First-principles data

Within r²SCAN, Mo3 Pt2 W3 (P4mm) is found to have a unit cell dimension a of 3.954 Å and a c-axis length of 7.928 Å.

Within HSE, the (11-20) surface of Ag6Al (R-3) (7.6 Å film) is found to have a calculated energy band gap of 0.00 eV.

Within r²SCAN, C1 O1 Zr4 (P2/m) is found to have a unit cell dimension a of 5.304 Å, a unit-cell parameter b of 3.314 Å and a c-axis length of 5.697 Å.

Ti6InGaO2 (Amm2) was studied in MACE-MPA-0 (machine-learned potential), where its isotropic aggregate VS equals 3.323 km s⁻¹ and its elastic Debye temperature θD equals 456.9 K.

Tantalum replacing niobium (Ta(Nb)) (7-fold site) in B4 Nb3 (C2/m) (1 in 15) was studied in optB88-vdW, where its DOS within ~0.4 eV of EF equals 0.302 states/eV per atom.

Within DFT-LDA, Al3 Co2(10-11) surface (R-3m) (4.7 Å film) is found to have a DOS within ~0.2 eV of EF of 0.735 states/eV per atom and a largest single-site spin moment (m_max) of 1.629 Bohr magnetons.

Within r²SCAN+rVV10, ZrW2MoN2 (P4mm) is found to have a cell volume per atom of 12.8 Å³ per atom.

Ce2 S3 (Pnma) was studied in r²SCAN, where its DOS within ~0.4 eV of EF equals 0.583 states/eV per atom, its electron spin polarization in an energy window around EF equals 87.05 % and its largest single-site spin moment (m_max) equals 0.923 Bohr magnetons.